DFT results

PBEsol (partly with r2SCAN force constants) + T-matrix and Boltzmann transport predicts that an Al substitutional on In in ZnInGaO4 [R3m] (ordered model, neutral, 1e20 defects/cm³, 300 K, relaxation-time approximation) (remark: the same calculation in r2SCAN missed its lab check; the real, disordered material conducts heat much less well) has a frequency below which phonons contribute 50% of κL of 1.6 THz and a phonon MFP Λ at κ_cum/κL = 50% of 210 nm.